[r2SCAN+rVV10 shifted to the HSE06 gap] Cs2MnAuS4 (Amm2): refractive index at 589 nm (along a) = 2.69, refractive index at 589 nm (along b) = 1.74, refractive index at 589 nm (along c) = 2.24
[r2SCAN] Ag2Au9Al4 (P-3m1): states at the Fermi level = 0.26 per eV per atom